Calculated properties

potassium thorium phosphate in No. 15
functional: r2SCAN shifted to the HSE06 gap
index of refraction at 589 nm for light polarized 34° from the c-axis: 1.71
n_b(589 nm): 1.73
index of refraction at 46° to the a-axis for a wavelength of 589 nm: 1.74

TiAt2 in No. 164
functional: r2SCAN+rVV10 shifted to the HSE06 gap
refractive index perpendicular to the c axis at 589 nm: 2.60
n (E ∥ c, λ = 589 nm): 2.27

TlAgPuCl6 in No. 163
functional: r2SCAN+rVV10 shifted to the HSE06 gap
refractive index perpendicular to the c axis at 589 nm: 1.88
n (E ∥ c, λ = 589 nm): 1.95

Ba2LaMnSe5 in No. 36
functional: r2SCAN+rVV10 shifted to the HSE06 gap
index of refraction for a-polarized light (589 nm): 2.30
n_b(589 nm): 1.85
n (E ∥ c, λ = 589 nm): 1.95

LiNdTiO4 in No. 129
functional: r2SCAN shifted to the HSE06 gap
refractive index perpendicular to the c axis at 589 nm: 2.09
n (E ∥ c, λ = 589 nm): 2.12

RbTlHgCl4 in No. 11
functional: r2SCAN+rVV10 shifted to the HSE06 gap
n_b(589 nm): 1.84
n (λ = 589 nm, E nearly ⊥ bc): 1.88
index of refraction at 589 nm for light polarized 3° from the c-axis: 1.96

Ba4Ti3O10 in I4/mmm
functional: r2SCAN shifted to the HSE06 gap
refractive index perpendicular to the c axis at 589 nm: 2.29
n (E ∥ c, λ = 589 nm): 2.32

BaYb2O4 in No. 62
functional: r2SCAN shifted to the HSE06 gap
index of refraction for a-polarized light (589 nm): 1.87
n_b(589 nm): 1.90
n (E ∥ c, λ = 589 nm): 1.88

Mn9Fe4O24 in No. 8
functional: r2SCAN+U shifted to the HSE06 gap
index of refraction at 24° to the a-axis for a wavelength of 589 nm: 2.57
n_b(589 nm): 2.59
index of refraction at 589 nm for light polarized 11° from the c-axis: 2.62

beta-NaTiO(PO4)
functional: r2SCAN shifted to the HSE06 gap
index of refraction for a-polarized light (589 nm): 1.78
n_b(589 nm): 1.78
n (E ∥ c, λ = 589 nm): 1.85

CaS2O6 in No. 146
functional: r2SCAN+rVV10 shifted to the HSE06 gap
refractive index perpendicular to the c axis at 589 nm: 1.59
n (E ∥ c, λ = 589 nm): 1.57

Na3US4 in No. 65
functional: r2SCAN shifted to the HSE06 gap
index of refraction for a-polarized light (589 nm): 2.14
n_b(589 nm): 2.47
n (E ∥ c, λ = 589 nm): 2.36